Calculated properties

formula & space group & system & theory & remark & result & expt. \\
\hline
β-N₄Sn₃ & - & (0001) facet, 3.5 Å thick & r2SCAN meta-GGA & - & calculated band gap 1.41 eV & bulk N4Sn3 (γ, spinel, Fd-3m): band gap 1.55 eV \\
GeSi3C3Sn & P3m1 & (11-20) surface, 8.5 Å film & DFT (PBE) & - & workfunction 4.61 eV & - \\
AuMg₅ & R32 & - & r2SCAN meta-GGA & - & lattice parameter along the a axis 5.304 Å; c 14.67 Å & - \\
In5P4As & Imm2 & - & DFT (PBE) & - & atomic volume 26.9 Å3/atom & - \\
O₃ZnZr & R3c & - & DFT (PBEsol) & doubtful & orientationally averaged effective hole mass (harmonic average) 2.876 m₀ & - \\
Pt5InPb & P4/mmm & neutral In-on-Pt antisite (12-fold site), 28-atom cell & PW91 & - & density of electronic states g(E) within roughly 0.4 eV on either side of the Fermi level 0.408 states/eV per atom & - \\
GeO₄Sn & P4̄2₁m & (100) facet, 6.9 Å thick & r2SCAN meta-GGA & - & specific surface energy 1.27 J/m^2 & - \\
Ge₂NiPd & Pmm2 & (110) facet, 7.3 Å thick & DFT (PBE) & doubtful & density of electronic states g(E) within roughly 0.2 eV on either side of the Fermi level 0.474 states/eV per atom & - \\
Si₂Zr₃ & - & slab cut parallel to the (100) plane, film thickness ~11 Å & WC & - & density of electronic states g(E) within roughly 0.2 eV on either side of the Fermi level 0.993 states/eV per atom & - \\
rock-salt CHf & Fm3̄m & - & r2SCAN+SOC & - & density of electronic states g(E) within roughly 0.2 eV on either side of the Fermi level 0.123 states/eV per atom & - \\
Be₄CdSe₅ & I4̄m2 & (100) facet, 5.6 Å thick & DFT (PBEsol) & - & specific surface energy 0.56 J/m^2 & - \\
Bi2Sb2SeTe5 & P2/m & - & PBEsol+D3 & - & calculated band gap 0.00 eV & - \\
NbScSi₂ & Pmc2₁ & (010) facet, 15.6 Å thick & r2SCAN meta-GGA & - & workfunction 3.76 eV & - \\
Ag₃Al₄ & I4/mmm & substitutional boron impurity at the aluminum site (next to 4 Ag and 8 Al), 1-in-20 replacement & PET-OMAD-S (machine-learned potential) & - & ΔE_sub 1.87 eV & - \\
MgPbSSe & R3m & (112̄0) facet, 4.0 Å thick & HSE06 hybrid DFT & - & calculated band gap 3.30 eV & - \\
Pb₃Y & Pm3̄m & (111) facet, 14.1 Å thick & r2SCAN meta-GGA & - & workfunction 3.72 eV & - \\
CoH₆VZr₂ & Amm2 & - & r2SCAN meta-GGA & - & density of electronic states g(E) within roughly 0.4 eV on either side of the Fermi level 0.316 states/eV per atom; spin polarisation in the vicinity of the Fermi level -29.02 %; max. atomic spin moment ms 0.981 μ_B & - \\
γ-CuI & F-43m & - & WC & - & single-crystal elastic constant C11 62.94 GPa; single-crystal elastic constant C12 48.07 GPa & C11 45.1 GPa (sphalerite), C12 30.7 GPa (sphalerite) \\
O₄SiTi & I4̄ & - & DFT-LDA & - & excess enthalpy over a mechanical mixture of I4̄2d SiO₂ and I4̄2d TiO₂ 6.832 meV/atom & - \\
KNaPb₇ & P3m1 & - & DFT (PBEsol) & doubtful: it includes the strain energy of another functional's geometry & excess enthalpy over a mechanical mixture of P3̄m1 K₂Pb₇ and P3̄m1 Na₂Pb₇ 1.869 meV/atom & - \\
HgSeTeZn & P3m1 & (112̄0) facet, 6.5 Å thick & PET-MAD-S 1.6 (machine-learned potential) & - & specific surface energy 0.26 J/m^2 & - \\
Si₂Ta & I4/mmm & (001) facet, 12.2 Å thick & RPBE & - & density of electronic states g(E) within roughly 0.2 eV on either side of the Fermi level 0.332 states/eV per atom & - \\
TiWO5 & Pmn21 & (100) surface, 3.8 Å film & vdW-DF-C09 & - & CBM depth below vacuum 4.15 eV & - \\
MgO & Fm-3m & (001) surface, 8.4 Å film & r2SCAN meta-GGA & - & VBM depth below vacuum 5.45 eV & MgO (Fm-3m): ionisation energy 6.7 eV (MIES) \\